Calculated properties

PBEsol+DMFT predicts that CrNi2Al (space group Pm-3m) (remark: not the ground state) has a highest long-lived on-site d-electron moment in the paramagnetic (PM) phase of 3.232 μB and an instantaneous d-shell moment (maximum over sites) of 3.535 μB.
PBEsol+DMFT gives CaRuC (space group P4/nmm) (at 6 GPa) a highest long-lived on-site d-electron moment in the paramagnetic (PM) phase of 0.000 μB, an instantaneous d-shell moment (maximum over sites) of 1.480 μB and a quasi-particle mass in units of the bare band mass of 1.049.
PBEsol+DMFT gives Co3Mn (space group P-6m2) a highest long-lived on-site d-electron moment in the paramagnetic (PM) phase of 0.556 μB, an instantaneous d-shell moment (maximum over sites) of 2.112 μB and a quasi-particle mass in units of the bare band mass of 1.736.
PBEsol+DMFT gives Ti2Mn4Al3 (space group P-3m1) a highest long-lived on-site d-electron moment in the paramagnetic (PM) phase of 1.234 μB, an instantaneous d-shell moment (maximum over sites) of 2.237 μB and a quasi-particle mass in units of the bare band mass of 2.131.
PBEsol+DMFT gives VMo2TaSe8 (space group P3m1) (in the unit cell of VMo2TaS8) a highest long-lived on-site d-electron moment in the paramagnetic (PM) phase of 0.511 μB, an instantaneous d-shell moment (maximum over sites) of 1.858 μB and a quasi-particle mass in units of the bare band mass of 1.244.
PBEsol+DMFT gives Pd2Ni3In3 (space group P-62m) a highest long-lived on-site d-electron moment in the paramagnetic (PM) phase of 0.127 μB, an instantaneous d-shell moment (maximum over sites) of 0.981 μB and a quasi-particle mass in units of the bare band mass of 1.472.
PBEsol+DMFT gives Y3Cr5O12 (space group Ia-3d) a highest long-lived on-site d-electron moment in the paramagnetic (PM) phase of 2.909 μB and an instantaneous d-shell moment (maximum over sites) of 3.043 μB.
PBEsol+DMFT predicts that CoPt7 (space group Fm-3m) (-1% equibiaxial strain in (001)) has a highest long-lived on-site d-electron moment in the paramagnetic (PM) phase of 1.873 μB and an instantaneous d-shell moment (maximum over sites) of 2.000 μB.